At the PBEsol level, a two-dimensional (2D) nanosheet of NbWS2Se2 (uniaxial strain εxx = -1%, x ∥ shortest lattice vector) shows a lattice constant a of 3.262 Å, a lattice constant b of 5.731 Å, a mean distance to the nearest neighbour of 2.451 Å, a height between the outermost atoms of 3.257 Å, a shortest distance from W to its first shell of neighbours of 2.399 Å and a longest distance from W to its first shell of neighbours of 2.537 Å. At the PBEsol level, Mg2CrMoO8 (space group Amm2) (uniaxial [100] strain of -0.75%) shows a lattice constant a of 6.314 Å, a lattice constant b of 5.626 Å, a lattice constant c of 8.469 Å, a density of 3.583 g/cm³, a mean distance to the nearest neighbour of 1.754 Å and a shortest distance from O to its first shell of neighbours of 1.616 Å. According to PBE, Zr3Fe3SnSi5 (space group Immm) has a lattice constant a of 5.154 Å, a lattice constant b of 8.040 Å and a lattice constant c of 17.42 Å. According to r²SCAN, Mg2InVO6 (space group Cc) ((001)-plane biaxial strain: +2%) has a lattice constant a of 11.27 Å, a lattice constant b of 8.063 Å, a lattice constant c of 5.751 Å, a density of 4.263 g/cm³, a mean distance to the nearest neighbour of 1.907 Å and a shortest distance from O to its first shell of neighbours of 1.716 Å.